compound	system	functional	remark	result
bare Ru(0001) versus β-Si3N4(0001) with 6.0 Si-H and 6.0 NH per nm²	initial uptake of tricarbonyl(2,3-dimethylbutadiene)ruthenium with no inhibitor, at 10 Pa precursor	transition-state theory on r²SCAN+rVV10 (no better than guessing on published processes)	this method missed its lab check on sticking probabilities; first steps on ideal surfaces, not a film's selectivity; the limits are for a further step that takes 1 s or no time; this approach missed its lab check on selectivity; uptake on Ru(0001) may be too high	lower limit of log10 of the uptake rate on ruthenium (0001) over that on hydrogen-terminated Si$_{3}$N$_{4}$ at 150 °C 22.1; lower limit of log10 of the uptake rate on ruthenium (0001) over that on hydrogen-terminated Si$_{3}$N$_{4}$ at 250 °C 18.8; lower limit of log10 of the uptake rate on ruthenium (0001) over that on hydrogen-terminated Si$_{3}$N$_{4}$ at 350 °C 16.6; upper limit of log₁₀ of R(Ru(0001))/R(H-passivated Si$_{3}$N$_{4}$) at T = 150 °C 25.3; upper limit of log₁₀ of R(Ru(0001))/R(H-passivated Si$_{3}$N$_{4}$) at T = 250 °C 21.2; upper limit of log₁₀ of R(Ru(0001))/R(H-passivated Si$_{3}$N$_{4}$) at T = 350 °C 18.4
bare Ru(0001)	reaction Hf(NMe2)4 → Hf(NMe2)3* + NMe2* (Hf(NMe2)4 = tetrakis(dimethylamido)hafnium) at a full inhibitor layer of phenol (bound by phenol → C6H5O* + ½ H2; 2.5 per nm²), less one molecule per cell,, 1.57 nm² cell	optB88-vdW//r²SCAN+rVV10	not checked against measurements; the inhibitors move aside, over an unknown barrier	transition-state level, with the zero of energy at the separated reactants -0.17 eV; reaction barrier from the adsorbed state 1.03 eV; inhibitor-induced shift in transition-state energy (inhibited minus uninhibited surface, each at its best site) 2.40 eV; final-state energy with products adsorbed, relative to reactants at infinite separation -2.28 eV
clean TiN(100) surface	reaction Ru(EtCp)2 → C14H17Ru* + H* (by C-H scission, on the surface's metal atoms; Ru(EtCp)2 = bis(ethylcyclopentadienyl)ruthenium) at a full inhibitor layer of octylphosphonic acid (bound by OctPO3H2 → PC8H18O3* + ½ H2; 5.0 per nm²), 1.78 nm² surface unit cell	optB88-vdW//r²SCAN+rVV10	not checked against measurements; from a constrained structure, not a true saddle	transition-state level, with the zero of energy at the separated reactants 2.76 eV; inhibitor-induced shift in transition-state energy (inhibited minus uninhibited surface, each at its best site) 2.55 eV
aminated m-HfO$_{2}$(001) with 3.8 bridging NH$_{2}$/nm² and 3.8 bridging OH/nm²	reaction O-H* + HfCl4 → O-HfCl3* + HCl at a full inhibitor layer of aniline (bound by aniline + NH2* → C6H6N* + NH3; 3.8 per nm²), 1.06 nm² periodic slab, gas held at 10 Pa	transition-state theory on HSE06-D3(BJ)//r²SCAN+rVV10	not checked against measurements; from a constrained structure, not a true saddle; the slab has a lower form; the true top may be higher; with estimated vibrations	log10 of the site-normalized net reaction rate in s⁻¹ at 150 °C, with competing channels neglected -17.1; log10 of the site-normalized net reaction rate in s⁻¹ at 250 °C, with competing channels neglected -14.0; log10 of the site-normalized net reaction rate in s⁻¹ at 350 °C, with competing channels neglected -11.8
bare Cu(111)	reaction [C6H6N]* + TiI4 → I* + [C6H6N]TiI3 at a full inhibitor layer of aniline (bound by aniline → C6H6N* + ½ H2; 5.4 per nm²), less one molecule per cell,, 1.48 nm² cell	r²SCAN+rVV10	not checked against measurements; a lower path may exist; from a constrained structure, not a true saddle	transition-state level, with the zero of energy at the separated reactants 1.87 eV; reaction barrier from the adsorbed state 2.34 eV
bare Ir(111)	reaction Ru(EtCp)2 → Ru(EtCp)* + EtCp* (Ru(EtCp)2 = bis(ethylcyclopentadienyl)ruthenium), 1.02 nm² cell	RPBE//r²SCAN+rVV10	r2SCAN+rVV10 missed its lab check on barriers; a higher saddle may lie on the way; crowded by its periodic images	transition-state level, with the zero of energy at the separated reactants 1.17 eV
clean (110) surface of molybdenum	MoO2Cl2 adsorbed on a full inhibitor layer of CF3C2H4SH (bound by CF3C2H4SH → C3H4SF3* + ½ H2; 5.9 per nm²), less one molecule per cell,, 1.54 nm² surface unit cell	optB88-vdW//r²SCAN+rVV10	not checked against measurements; it binds more strongly between the inhibitors; the reference layer relaxed to a lower form	molecular E$_{ads}$, negative for exothermic adsorption -0.52 eV
bare (001) face of TiSi$_{2}$ in the C54 structure (Strukturbericht notation)	dimethylbis(methylcyclopentadienyl)hafnium adsorbed, 1.57 nm² surface unit cell	optB88-vdW//r²SCAN+rVV10	not checked against measurements; includes a rearrangement of the surface; the slab has a lower form	molecular E$_{ads}$, negative for exothermic adsorption -1.73 eV